| Compound | Space group | Case | Functional | Remark | Result |
|---|---|---|---|---|---|
| Ru<sub>4</sub>GeP | P4mm | - | optB86b-vdW | - | density of states within about 0.4 eV of the Fermi level 0.973 states/eV per atom |
| Nb<sub>2</sub>VN<sub>3</sub> | P-6m2 | neutral vanadium vacancy, 24-atom cell | PBE | - | density of states within about 0.4 eV of the Fermi level 0.376 states/eV per atom; spin polarisation near the Fermi level 22.96 %; net spin moment of the cell 1.342 μB; largest spin moment on one atom 0.424 μB |
| SnPtSe4 | P-3m1 | - | PBE+D3(BJ) | - | density of states within about 0.4 eV of the Fermi level 0.211 states/eV per atom |
| CrB-type ZrNi | - | Mn substitutional on Ni, 12.5% Mn | PBEsol | - | density of states within about 0.4 eV of the Fermi level 0.846 states/eV per atom |
| GeSi<sub>4</sub>C | Imm2 | - | PBEsol | - | density of states within about 0.4 eV of the Fermi level 0.077 states/eV per atom |
| Co<sub>3</sub>NiSi<sub>8</sub> | Fmmm | Fe substitutional on Co (site 2 of 2), 1 in 6 | RPBE | - | density of states within about 0.4 eV of the Fermi level 0.329 states/eV per atom |
| ordered Sn<sub>0.25</sub>Ge<sub>0.75</sub> | P3m1 | Sb substitutional on Sn, 25% Sb | PBE | doubtful | density of states within about 0.4 eV of the Fermi level 0.231 states/eV per atom |
| nickel aluminate | Fddd | - | PBEsol | doubtful | density of states within about 0.4 eV of the Fermi level 0.415 states/eV per atom; spin polarisation near the Fermi level -99.90 % |
| NiAl7 | C2/m | neutral N interstitial, 32-atom cell | PBE | - | density of states within about 0.4 eV of the Fermi level 0.360 states/eV per atom |
| GaAl5N3As3 | P3m1 | Hg substituting for Al (site 5 of 5), 20% Hg | PBEsol | - | density of states within about 0.4 eV of the Fermi level 0.168 states/eV per atom |
| W3MoGeSi7 | Cm | neutral W vacancy (site 1 of 3), 36-atom cell | rev-vdW-DF2 | - | density of states within about 0.4 eV of the Fermi level 0.153 states/eV per atom |
| PdPtGe | P1 | In substitutional on Ge (site 1 of 3), 1 in 9 | r2SCAN | - | density of states within about 0.4 eV of the Fermi level 0.251 states/eV per atom |